{"formula": "a-InGaZnO (In:Ga:Zn = 4:1:1)", "case": "O atom (bonded to 2 In, 1 Ga and 1 Zn; 3.36 Å from the defect) at an O vacancy holding one H (charge +1; as H on metal; the missing O was bonded to 2 In, 1 Ga and 1 Zn; nearest metals Ga at 1.9 Å, In at 2.3 Å, Zn at 2.5 Å, In at 2.7 Å and In at 3.9 Å)", "xc": "HSE06 on r²SCAN geometries", "remark": "such values missed their lab check; a learned potential made the glass; the sign means little, as η is near 1", "¹⁷O quadrupolar coupling constant C_Q [MHz]": -1.67}
{"formula": "magnesia", "case": "H interstitial neighboring N at the O position, charge +1, spin 1/2, about Cs symmetry, nucleus: N with 1 H at 1.02 Å and 6 Mg at 2.17 to 2.30 Å, part of the defect and with the most spin", "xc": "r²SCAN on HSE06 geometries", "remark": "in a test radical the isotropic part was over 25% off the all-electron value", "isotropic ¹⁴N hfcc [MHz]": 36.6, "dipolar hyperfine coupling T of ¹⁴N (A∥ = A_iso + 2T) [MHz]": 32.9}
{"formula": "ordered Hf0.5Zr0.5O2", "sg": "Pc", "case": "Sc at the Hf position, polar orthorhombic phase, Hf and Zr in alternate (001) planes, charge +1, spin 1, about C1 symmetry, nucleus: O with 2 Zr at 2.03 to 2.26 Å and 1 Hf at 2.12 Å, 2.57 Å from the atom with the most spin", "xc": "DFT-HSE06", "remark": "a lower, rearranged state exists", "p-projected spin magnetization within the atom's PAW sphere [electrons]": 0.083}
{"formula": "aluminum nitride", "case": "Ca at the Al position neighboring B at the Al position, lowest formation energy configuration for each q", "xc": "DFT-HSE06", "remark": "not checked against measurements", "P_min (q = 0), lowest principal value of the elastic dipole tensor P_ij (P > 0 for expansion) [eV]": 6.6, "P_2 (q = 0), elastic dipole tensor eigenvalue with P_1 ≤ P_2 ≤ P_3 (positive for expansion) [eV]": 7.0, "largest eigenvalue of the defect force-dipole tensor at charge 0 (positive when the defect expands the lattice) [eV]": 20.4}